{"formula": "monoclinic CdAl17Mn6Si2", "sg": "Cm, No. 8", "xc": "r2SCAN meta-GGA", "unit-cell parameter a [angstrom]": 12.88, "b-axis lattice constant [angstrom]": 7.439, "c [angstrom]": 7.653}
{"formula": "Ti2Sn", "sg": "P63/mmc", "case": "Lu substituting for Ti (11-fold site), 4.17% Lu", "xc": "r2SCAN meta-GGA", "unit-cell parameter a [angstrom]": 4.754, "c [angstrom]": 5.652, "average distance from the impurity site to the 11 nearest atoms [angstrom]": 3.010, "atomic volume change ΔΩ/Ω0 [%]": 1.605}
{"formula": "cubic MoV3", "sg": "Fm-3m, No. 225", "xc": "r2SCAN meta-GGA", "unit-cell parameter a [angstrom]": 6.043, "mass density [g/cm3]": 7.489, "average nearest-neighbor distance ⟨dNN⟩ [angstrom]": 2.617, "shortest interatomic distance [angstrom]": 2.617}
{"formula": "tetragonal NiPtNb2", "sg": "P4/mmm, No. 123", "xc": "r2SCAN meta-GGA", "unit-cell parameter a [angstrom]": 3.892, "c [angstrom]": 4.006}
{"formula": "Zr4WZn3", "sg": "P4/mmm", "case": "Ag substituting for Zn (next to 1 W, 5 Zn and 8 Zr), 1 in 12", "xc": "r2SCAN meta-GGA", "unit-cell parameter a [angstrom]": 3.372, "c [angstrom]": 13.17, "average distance from the impurity site to the 14 nearest atoms [angstrom]": 3.120, "atomic volume change ΔΩ/Ω0 [%]": 0.572}
{"formula": "orthorhombic Pd4Hf3Si4", "sg": "Immm, No. 71", "xc": "r2SCAN meta-GGA", "unit-cell parameter a [angstrom]": 3.964, "b-axis lattice constant [angstrom]": 6.755, "c [angstrom]": 13.03}
{"formula": "orthorhombic NiPt2Ti3Si3", "sg": "Imm2, No. 44", "xc": "r2SCAN meta-GGA", "unit-cell parameter a [angstrom]": 4.070, "b-axis lattice constant [angstrom]": 12.21, "c [angstrom]": 5.789, "mass density [g/cm3]": 7.814, "average nearest-neighbor distance ⟨dNN⟩ [angstrom]": 2.448, "shortest interatomic distance [angstrom]": 2.407}
{"formula": "brownmillerite Al2Ca2O5", "case": "point defect Cu_Ca, 1 out of 8", "xc": "HSE06 hybrid DFT", "unit-cell parameter a [angstrom]": 14.20, "b-axis lattice constant [angstrom]": 5.382, "c [angstrom]": 5.241, "average distance from the impurity site to the 7 nearest atoms [angstrom]": 2.297, "atomic volume change ΔΩ/Ω0 [%]": -1.399}
{"formula": "tetragonal ZnSe", "sg": "P4_2/mnm, No. 136", "case": "point defect Sb_Se, 1 out of 16", "xc": "r2SCAN meta-GGA", "unit-cell parameter a [angstrom]": 6.912, "c [angstrom]": 4.060, "average distance from the impurity site to the 4 nearest atoms [angstrom]": 2.580, "atomic volume change ΔΩ/Ω0 [%]": 1.411}
{"formula": "SnW2TaS8", "case": "point defect Se_S (next to 3 W) in a sheet, 1 out of 32", "xc": "r2SCAN meta-GGA", "unit-cell parameter a [angstrom]": 3.314, "b-axis lattice constant [angstrom]": 11.70, "thickness t measured between outermost atomic centres [angstrom]": 3.305, "average distance from the impurity site to the 3 nearest atoms [angstrom]": 2.538, "change in the in-plane area per atom [%]": 0.190}
{"formula": "trigonal Ti2ZrN3", "sg": "P-3m1, No. 164", "xc": "r2SCAN meta-GGA", "unit-cell parameter a [angstrom]": 3.082, "c [angstrom]": 15.09}
{"formula": "BaZnAl3", "sg": "I4mm", "case": "Ge substituting for Al (5-fold site), 1 in 15", "xc": "r2SCAN meta-GGA", "unit-cell parameter a [angstrom]": 4.443, "c [angstrom]": 11.43, "average distance from the impurity site to the 5 nearest atoms [angstrom]": 2.716, "atomic volume change ΔΩ/Ω0 [%]": -0.652}
{"formula": "RbKMgH4", "sg": "I4mm", "xc": "r2SCAN meta-GGA", "unit-cell parameter a [angstrom]": 4.080, "c [angstrom]": 13.91}
{"formula": "orthorhombic RhNbP", "sg": "Pnma, No. 62", "xc": "r2SCAN meta-GGA", "unit-cell parameter a [angstrom]": 6.348, "b-axis lattice constant [angstrom]": 3.748, "c [angstrom]": 7.151, "mass density [g/cm3]": 8.852, "average nearest-neighbor distance ⟨dNN⟩ [angstrom]": 2.428, "P–neighbour distance averaged over the 9 closest atoms [angstrom]": 2.546}
{"formula": "trigonal Fe2Si", "sg": "P-3m1, No. 164", "case": "point defect Pd_Fe (next to 2 Fe and 6 Si), 1 out of 24", "xc": "DFT (PBEsol)", "unit-cell parameter a [angstrom]": 3.902, "c [angstrom]": 4.818, "average distance from the impurity site to the 8 nearest atoms [angstrom]": 2.512, "atomic volume change ΔΩ/Ω0 [%]": 1.857}
{"formula": "tetragonal CuLuAs2", "sg": "P4/nmm, No. 129", "xc": "r2SCAN meta-GGA", "unit-cell parameter a [angstrom]": 3.831, "c [angstrom]": 9.751}
{"formula": "monoclinic SnAl2ZnN4", "sg": "Pm, No. 6", "case": "point defect Bi_Sn, 1 out of 4", "xc": "r2SCAN meta-GGA", "unit-cell parameter a [angstrom]": 5.347, "b-axis lattice constant [angstrom]": 3.247, "c [angstrom]": 5.581, "average distance from the impurity site to the 4 nearest atoms [angstrom]": 2.206, "atomic volume change ΔΩ/Ω0 [%]": 1.621}
{"formula": "monoclinic Al2GaCuRh2Hf3", "sg": "Cm, No. 8", "case": "point defect Ge_Al, 1 out of 6", "xc": "r2SCAN meta-GGA", "unit-cell parameter a [angstrom]": 7.172, "b-axis lattice constant [angstrom]": 12.37, "c [angstrom]": 3.341, "average distance from the impurity site to the 4 nearest atoms [angstrom]": 2.571, "atomic volume change ΔΩ/Ω0 [%]": -0.007}
{"formula": "stannite-type SnHgCu2Se4", "case": "point defect Pb_Sn, 1 out of 5", "xc": "r2SCAN meta-GGA", "unit-cell parameter a [angstrom]": 5.875, "c [angstrom]": 11.52, "average distance from the impurity site to the 4 nearest atoms [angstrom]": 2.717, "atomic volume change ΔΩ/Ω0 [%]": 0.710}
{"formula": "tetragonal Ga6Nd", "sg": "P4/nbm, No. 125", "xc": "DFT (PBEsol)", "unit-cell parameter a [angstrom]": 5.897, "c [angstrom]": 7.645, "experimental value": "a = 5.991, c = 7.608 Å (Ga6Pu type)"}
{"formula": "hexagonal Sn3Zr5P", "sg": "P6_3/mcm, No. 193", "case": "point defect Cd_Sn, 1 out of 12", "xc": "r2SCAN meta-GGA", "unit-cell parameter a [angstrom]": 8.597, "c [angstrom]": 5.963, "average distance from the impurity site to the 13 nearest atoms [angstrom]": 3.226, "atomic volume change ΔΩ/Ω0 [%]": 0.119}
{"formula": "K2PtC6N6", "sg": "P-31m", "case": "As substituting for C, 1 in 18", "xc": "HSE06 hybrid DFT", "unit-cell parameter a [angstrom]": 7.492, "c [angstrom]": 6.676, "⟨dNN⟩ at the dopant site [angstrom]": 1.658, "atomic volume change ΔΩ/Ω0 [%]": 1.123}
{"formula": "FeCo4Ni3", "sg": "Pm", "xc": "r2SCAN meta-GGA", "unit-cell parameter a [angstrom]": 4.272, "b-axis lattice constant [angstrom]": 2.481, "c [angstrom]": 8.267, "mass density [g/cm3]": 9.001, "average nearest-neighbor distance ⟨dNN⟩ [angstrom]": 2.453, "Ni–neighbour distance averaged over the 12 closest atoms [angstrom]": 2.481}
{"formula": "orthorhombic Ga2CuPtSr", "sg": "Cmme, No. 67", "xc": "r2SCAN meta-GGA", "unit-cell parameter a [angstrom]": 6.245, "b-axis lattice constant [angstrom]": 6.256, "c [angstrom]": 9.901}